First-principles data

Compound	System	Method	Remark	Distance between the attacked and leaving Si atoms [Å]	Si–Cl distance (attacked atom to the molecule's Cl) [Å]	Distance between the Cl of the molecule and the transferred H [Å]	Si(leaving)–H(transferred) distance [Å]
non-crystalline SiOₓ of composition x = 1.75 (Si40O70 cell)	reaction Si-Si + HCl → Si-Cl + H-Si of one molecule with one Si-Si bond, at one 2.35 Å bond picked for a low transition state, with the attacked Si bonded to 3 O and 1 Si, and the leaving Si to 3 O and 1 Si at angles of 102°, 103° and 132° to the bond, with the molecule beside it, before it reacts	r2SCAN+rVV10	the glass is a bond-switching model	2.35	4.02	1.30	2.75